DFT results

triclinic Al₂₂Ga₂Hf₉Sc₃ [P1], pair in the close arrangement by GGA-PBEsol (remark: doubtful: the reference from which the result counts may be unsound) => energy change ΔE on forming the pair from isolated defects -0.021 eV
triclinic Al₅As₂₅B₅Ga₁₃Si₂ [P1], dopants far apart by r²SCAN (remark: doubtful: it includes the strain energy of another functional's geometry) => energy change ΔE on forming the pair from isolated defects 0.246 eV
monoclinic ClS₅Se₆Sn₄Zr₂ [Cm], dopants far apart by PET-MAD-S 1.6+D3(BJ) (machine-learned potential) => energy change ΔE on forming the pair from isolated defects 0.298 eV
tetragonal Re₂Te₁₂Zr₁₃ [I4], dopant pair: middle by TM (remark: doubtful: it includes the strain energy of another functional's geometry) => energy change ΔE on forming the pair from isolated defects -0.097 eV
Pb6SnPTe6 [P1], far pair by GGA-PBEsol (remark: doubtful) => energy change ΔE on forming the pair from isolated defects 0.125 eV
triclinic Ag₄B₂In₂PSe₇ [P1], dopant pair: middle by r²SCAN (remark: doubtful) => energy change ΔE on forming the pair from isolated defects -0.203 eV
monoclinic MnRu₇Si₄ [Cm], dopant pair: middle by PET-OMat-S (machine-learned potential) => energy change ΔE on forming the pair from isolated defects -0.098 eV
Ru2Co2Cu4Al7Cd [I4mm], close pair by MACE-MPA-0 (machine-learned potential) => energy change ΔE on forming the pair from isolated defects -1.011 eV
triclinic GaPb₇S₄Te₄ [P1], dopant pair: middle by GGA-PBEsol (remark: doubtful: the reference from which the result counts may be unsound) => energy change ΔE on forming the pair from isolated defects -0.321 eV
triclinic AuGa₂Mg₁₁Zn₂ [P1], pair in the close arrangement by GGA-PBEsol (remark: doubtful: the reference from which the result counts may be unsound) => energy change ΔE on forming the pair from isolated defects -0.220 eV
triclinic Cl₇K₄Rb₂SeTl₂ [P1], dopant pair: middle by r²SCAN+D3(BJ)-ATM (remark: doubtful: it includes the strain energy of another functional's geometry) => energy change ΔE on forming the pair from isolated defects -1.167 eV
triclinic Al₁₁PbRu₂ [P1], dopants far apart by PET-OMat-S (machine-learned potential) => energy change ΔE on forming the pair from isolated defects -0.069 eV